Computed values

Task: estimate the PBEsol result for AlSc$_3$N$_4$ [Cmmm, orthorhombic].
Answer: atomic volume 10.5 Å3/atom

Task: estimate the r2SCAN result for Ba$_4$H$_4$At$_3$I [I4mm, tetragonal].
Answer: total (electronic + ionic) dielectric constant 10.0

Q: What does PET-OMAD-S (machine-learned potential) give for CaLiPb [I4/mmm] (remark: without LO-TO splitting)?
A: The ω$_{max}$(Γ) is 365 1/cm.

Q: What does r2SCAN give for CdHOBr [P63mc] (+4.5% biaxial strain in the (0001) plane)?
A: The atomic volume is 16.9 Å3/atom.

Task: estimate the PBEsol result for Ba$_4$SiGeS$_4$Se$_4$ [Pm, monoclinic] (uniaxial strain ε = +1.5% along [010]).
Answer: atomic volume 28.2 Å3/atom

Task: estimate the r2SCAN result for Ca2YMg3 [P4/mmm].
Answer: heat of formation -0.09 eV/atom

Task: estimate the PBEsol result for Ga$_5$P$_2$Sb$_3$ [I$\bar{4}$m2, tetragonal].
Answer: atomic volume 24.9 Å3/atom

Q: What does PET-OMAD-S (machine-learned potential) give for ZnGePAs [I212121]?
A: The atomic volume is 21.0 Å3/atom.